crystal, space group, case, method, remark, result
W₄S₃Se₅, "Cm, no. 8", -, GFN1-xTB (tight binding), -, volume 18.0 Å³ per atom
Th₂Ag, "I4/mcm, no. 140", at the lattice parameters of Th₂Cu, PBEsol, -, lowest optical phonon at the zone centre (negative if imaginary) 67.15 cm⁻¹
B₂NP, "R3m, no. 160", -, PET-OMat-S (machine-learned potential), -, shear modulus (Hill average) 187.6 GPa; Young's modulus (Hill average) 436.5 GPa; elastic constant C11 430.5 GPa; elastic constant C12 82.04 GPa; elastic constant C13 86.60 GPa; elastic constant C33 593.4 GPa
WSb₂, "Pnnm, no. 58", -, LDA (VWN), -, density of states within about 0.2 eV of the Fermi level 0.806 states/eV per atom
MoWS4, P-6m2, -, LDA, doubtful: it includes the strain energy of another functional's geometry, formation energy -1.11 eV per atom
Ni₃Sn₂Sb₂, "Cm, no. 8", biaxially strained by +2% in the (001) plane, PBE, -, density of states within about 0.2 eV of the Fermi level 0.434 states/eV per atom
In2TeSe, P-6m2, +3% biaxial strain in the (0001) plane, r²SCAN+D3(BJ), -, volume 34.0 Å³ per atom
aluminum tantalate (AlTaO₄), "Cmmm, no. 65", biaxially strained by +2% in the (100) plane, LDA, -, "energy relative to the unstrained cell 14.54 meV/atom; mean in-plane stress, positive in tension 11.69 GPa"